DFT results

nitrided SiO2/4H-SiC(11-20), C atom (bonded to 1 H at 1.11 Å and 3 Si at 1.94 to 1.99 Å; bonded to the added H; 6.9 Å into the 4H-SiC from the other interface) at interstitial H (charge +1; 7.3 Å into the 4H-SiC from the interface) in a stack by PBEsol ΔSCF on HSE06 geometries (remark: atoms' shifts narrowly missed their lab check; one small model of the interface) => core-level C 1s binding-energy shift (relative to the mean line inside the 4H-SiC without the defect) 1.46 eV, initial-state part of the C 1s shift (relative to the mean line inside the 4H-SiC without the defect) 1.46 eV, final-state (screening) part of the C 1s shift (relative to the mean line inside the 4H-SiC without the defect) 0.00 eV
hexagonal GaN, manganese-zinc pair (Mn(Ga)–Zn(Ga)), charge -1, spin 2, about Cs symmetry, nucleus: N with 1 Mn at 1.89 Å, 2 Ga at 1.91 Å and 1 Zn at 2.09 Å, 1.89 Å from the atom with the most spin by DD-PBE0 on HSE06 geometries (remark: the sign means little, as η is near 1) => quadrupole coupling eQVzz/h of ¹⁴N 1.03 MHz
zincite (ZnO), silver-vacancy pair (Ag(Zn)–V(O)), ground-state structure at each charge state q by DD-r²SCAN (remark: not checked against measurements) => transition level above valence band (+1/-1) 2.03 eV, pressure coefficient of the transition level's height above the valence band (+1/-1) -48 meV/GPa, pressure coefficient of the transition level's depth below the conduction band (+1/-1) 63 meV/GPa
ordered Hf0.5Zr0.5O2 (Pc, no. 7), tungsten-yttrium pair (W(Hf)–Y(Hf)), polar orthorhombic phase, Hf and Zr in alternate (001) planes, charge -1, spin 1, about C1 symmetry, nucleus: Zr with 7 O at 2.05 to 2.24 Å, 3.43 Å from the atom with the most spin by r²SCAN on HSE06 geometries => net spin on the atom (in its Voronoi cell) 0.008 electrons
gas-phase reaction Mo(CO)5 + Si(OH)(NH2)3 → MoH(OSi(NH2)3)(CO)5, second reactant: a molecular model of a silanol on nitride; surface modeled: silicon nitride by PBE0-D3(BJ)//ωB97X-D3(BJ) (remark: not checked against measurements; the path may end in a higher isomer of the product) => reaction enthalpy at 298 K 11.1 kJ/mol
CH2CH2OH(ad) on a Rh(111) slab preloaded with 1.9 C5H4Et groups per nm², A = 1.57 nm² by rev-vdW-DF2 (remark: this method missed its lab check on clean surfaces; the clean surface's cell may differ in width) => change in adsorption energy from the clean surface (positive if weaker) 0.18 eV
planar-constrained hexagonal h-AlN with 8.33% of the cations replaced by Li and 8.33% by P, σ = 0, single SQS configuration, Al40Li4P4N48 by r2SCAN meta-GGA (remark: the same calculation in HSE06 missed its lab check) => theoretical band gap (counting any defect levels) 2.29 eV
interstitial-type H defect near the interface of an orthorhombic HfO2(100) layer on non-crystalline SiO2, 0.7 Å into the amorphous SiO2 from interface 1, bonded to 1 O at charge +1, bonded to 1 Si at charge -1, Fermi level at the VBM of orthorhombic HfO2, against H2 molecules by r2SCAN meta-GGA (remark: one site in one model; not checked against measurements) => formation energy (charge +1) -3.00 eV, formation energy (charge -1) 3.40 eV
amorphous In-Ga oxide (In:Ga = 1:5), Ga atom (bonded to 5 O; 3.79 Å from the defect) at an O vacancy holding one H (charge -1; as H on metal; the missing O was bonded to 1 In and 2 Ga; nearest metals Ga at 1.6 Å, Ga at 2.0 Å, In at 2.2 Å, Ga at 3.3 Å and Ga at 3.3 Å) by HSE06 on r²SCAN geometries (remark: such values missed their lab check; a learned potential made the glass; metals trap two of the electrons, and in HSE06 such forms are almost never as stable as charge +1) => quadrupole coupling C_Q of ⁷¹Ga 17.1 MHz
4H-SiC (P63mc, no. 186), tantalum on the carbon site, 4H phase, Ta displaced from the quasi-cubic C site on relaxation, +2 charge state with 1 unpaired spin by r²SCAN + T-matrix (remark: not checked against measurements; the defect's scattering is probably a little low; a charged defect's resonance can depend on the cell's size; leaves out scattering by the defect's spin or reorientation) => lowest resonant phonon-scattering frequency (sharp or broad, from the scattering phase shifts) 2.9 THz
amorphous In-Zn oxide (In:Zn = 1:5), O atom (neighbours Zn at 1.89 Å (which has 4 O), Zn at 1.92 Å (4 O), Zn at 1.95 Å (4 O), Zn at 2.39 Å (5 O)), defect-free, quenched sample 2, 1 eV broadening, energy scale calibrated to ZnO's measured peak by r²SCAN with a full core hole (remark: such values missed their lab check; a learned potential made the glass) => onset of the O K-edge absorption (where the cross-section reaches 0.25 Mb) 531.79 eV, centroid of the O K-edge absorption (over 528 to 548 eV) 538.48 eV, peak energy of the O K-edge absorption (1st of 3 peaks) 533.7 eV, peak energy of the O K-edge absorption (2nd of 3 peaks) 537.3 eV, peak energy of the O K-edge absorption (3rd of 3 peaks) 542.6 eV
amorphous InZnO_x (In/Zn = 1/3), O atom (bonded to 4 Zn at 1.90 to 2.07 Å), defect-free, melt-quenched sample 5 by HSE06 on r²SCAN geometries (remark: such values missed their lab check; a learned potential made the glass; the sign means little, as η is near 1) => quadrupole coupling C_Q of ¹⁷O 2.07 MHz
hydroxyl-covered monoclinic HfO2(-111) with OH densities of 2.3 nm⁻² (terminal) and 2.3 nm⁻² (bridging), F atom (bonded to C) of intact adsorbed CF2, adsorbed at a surface density of 0.76 × 10¹⁴ per cm² by r²SCAN+rVV10 (remark: at best metastable, as a reacted form is lower; a bond of the surface opens) => bond length F-C 1.36 Å, height above the adsorbate-free surface's top heavy atom 1.0 Å
B1 MgO, gallium-lithium pair (Ga(Mg)–Li(Mg)), charge -1, spin 1/2, about C2v symmetry, nucleus: Mg with 6 O at 2.02 to 2.11 Å, 4.36 Å from the atom with the most spin, mean of 2 alike by DD-PBE0 on HSE06 geometries (remark: this charge is never the stable one) => quadrupole coupling eQVzz/h of ²⁵Mg -5.25 MHz, net spin on the atom (in its Voronoi cell) 0.009 electrons
monoclinic InGaZnO4 (P2/m, no. 10), lithium-lithium pair (Li(Zn)–Li(Zn)), Ga and Zn ordered in rows, charge -1, spin 1/2, about Cs symmetry, nucleus: Ga with 5 O at 1.88 to 2.12 Å, 1.89 Å from the atom with the most spin by HSE06 hybrid DFT (remark: the isotropic part lacks core polarization) => principal ⁶⁹Ga hyperfine value (smallest in size) -102 MHz, principal ⁶⁹Ga hyperfine value (middle in size) -102 MHz, principal ⁶⁹Ga hyperfine value (largest in size) -105 MHz
MoO2Cl2 adsorbed on AlN(0001) with 3/4 ML F (three F per four top Al atoms), intact molecule, surface coverage 1.00 nm^-2 by RPBE-D3//r²SCAN+rVV10 (remark: not checked against measurements; the slab has an unscreened polarization field; a bond of the surface opens) => adsorption energy (negative if bound) -2.66 eV